First-principles data

W (110), bare, reaction C6H6N* + H2 → aniline + H* at a full inhibitor layer of aniline (bound by aniline → C6H6N* + ½ H2; 2.7 per nm²), 1.48 nm² cell
functional: optB88-vdW//r2SCAN+rVV10
remark: r2SCAN+rVV10 missed its lab check on layers' densities and losses
activation barrier from the adsorbed state: 0.89 eV
E$_{TS}$ relative to the separated reactants: 0.79 eV
largest E$_a$ from a path minimum: 1.91 eV
reaction energy to the adsorbed products, relative to the separated reactants: -0.20 eV
overall reaction energy, separated reactants to separated products: 1.74 eV
energy required to desorb the gaseous product: 1.94 eV

amorphous HfO$_2$ with no terminating surface groups, reaction Mo(CO)6 → Mo(CO)5* + CO, 1.19 nm² cell
functional: r2SCAN+rVV10
remark: one patch of a glass that a learned potential made
transition-state Bader charge of the reacting O atom: -1.27 e
transition-state Bader charge of the reacting Mo atom: 1.50 e
transition-state Bader charge of the reacting C atom: 1.14 e

Ru (0001), bare, reaction NiCp2 → C10H9Ni* + H* (by C-H scission; NiCp2 = bis(cyclopentadienyl)nickel) at a full inhibitor layer of aniline (bound by aniline → C6H6N* + ½ H2; 1.9 per nm²), less one molecule per cell,, 1.57 nm² cell, gas at 10 Pa
functional: transition-state theory on optB88-vdW//r2SCAN+rVV10
remark: not checked against measurements; a higher saddle may lie on the way; with estimated vibrations
activation energy for reaction out of the adsorbed state from the Arrhenius equation at 250 °C: 0.34 eV
common logarithm of the forward reaction rate coefficient (per second, from the adsorbed state) at 250 °C: 9.9
decadic logarithm of the reverse reaction rate constant, k in s⁻¹, at 250 °C: 6.9
base-10 logarithm of the reactive sticking coefficient, 250 °C: 0.0

a-SiO$_2$ slab with 4.1 surface OH per nm², reaction O-H* + HfCl4 → O-HfCl3* + HCl at a full inhibitor layer of (tert-butyl)(dimethylamino)dimethylsilane (bound by SiMe2(tBu)(NMe2) + H* → SiC6H15* + C2H7N; 2.1 per nm²), less one molecule per cell,, 1.45 nm² cell
functional: r2SCAN+rVV10
remark: one patch of a glass that a learned potential made; the slab has a lower form
transition-state Bader charge of the reacting O atom: -1.50 e
transition-state Bader charge of the reacting H atom: 0.46 e
transition-state Bader charge of the reacting Hf atom: 2.54 e
transition-state Bader charge of the reacting Cl atom: -0.47 e